Task: estimate the GGA-PBE result for a 2D slab of SnTe5.
Answer: mean density of states in a window of roughly ±0.4 eV centred on E_F 0.407 states/eV per atom

Q: What does r2SCAN+D3(BJ)-ATM give for Sc_W (site 1 of 3) in WSiC2 [No. 156] (8.33% Sc doping)?
A: The mean density of states in a window of roughly ±0.4 eV centred on E_F is 0.306 states/eV per atom.

Task: estimate the GGA-PBEsol result for P_Ge (next to 2 Ge and 2 Sn) in SnGe [No. 6] (25% P doping).
Answer: mean density of states in a window of roughly ±0.4 eV centred on E_F 0.194 states/eV per atom

Task: estimate the PBE+SOC result for Ge_P (site 1 of 6) in TaNbP2 [No. 8] (16.7% Ge doping) (remark: doubtful).
Answer: mean density of states in a window of roughly ±0.4 eV centred on E_F 0.356 states/eV per atom

Q: What does r²SCAN give for N_O (site 1 of 4) in Ba2LaAg3O7 [No. 47] (7.14% N doping)?
A: The mean density of states in a window of roughly ±0.4 eV centred on E_F is 0.313 states/eV per atom.

Q: What does WC give for Ta2NbN3 [No. 8]?
A: The mean density of states in a window of roughly ±0.4 eV centred on E_F is 0.083 states/eV per atom.

Task: estimate the GGA-PBE result for Fe_As (q = 0) in Li2Fe2PAs [No. 99] (supercell of 24 atoms).
Answer: mean density of states in a window of roughly ±0.4 eV centred on E_F 0.620 states/eV per atom, spin polarization near the Fermi level -13.35 %, net μ_spin per cell 6.537 Bohr magnetons and largest single-site spin moment (m_max) 2.552 Bohr magnetons

Task: estimate the GGA-PBE result for scandium monosulfide (ScS) [No. 166] (+3% biaxial strain in the (111) plane).
Answer: mean density of states in a window of roughly ±0.4 eV centred on E_F 0.579 states/eV per atom